## rhombohedral LaAlO3 (R-3c), vanadium (V, which isn't a vacancy) on Al's site, in its lowest form at each charge
r2SCAN results
remark: rough, as the host's stress is far from linear; not checked against measurements
d(ET − EV)/dp, +1/0 level: 16 meV/GPa
∂(E_CBM − ε(+1/0))/∂P: -22 meV/GPa